ferroelectric Pca2_1 Hf0.5Zr0.5O2(001) film sandwiched between W(110) electrodes under short-circuit conditions, 8 cation planes thick, ordered alloy, bcc W strained to fit the film, abrupt single-domain model, polarization counted from cubic fluorite, with Y in place of all the outermost cations and 1/2 O removed for each outermost cation at its top interface, polarized away from the top interface / RPBE on r²SCAN+rVV10 geometries (remark: not checked against measurements) / shift of the top interface's electron barrier from the stoichiometric interface's 0.93 eV